Task: estimate the DFT-PBE result for AlGaNP (Pmm2, No. 25) (+0.5% biaxial strain parallel to (001)) (remark: doubtful).
Answer: electronic density of states near the Fermi level (within about 0.2 eV) 0.030 states/eV per atom

Q: What does DFT-PBEsol give for barium zirconium titanium oxide (Ba$_2$ZrTiO$_6$) (P4/mmm, No. 123) (at 4 GPa)?
A: The a is 5.708 angstrom, the c-axis length is 4.071 angstrom, the theoretical density is 6.381 g/cc, the ⟨d$_{NN}$⟩ is 2.158 angstrom, the min. Ba–1NN distance is 2.854 angstrom and the d$_{max}$ from Ba to its first coordination shell is 2.867 angstrom.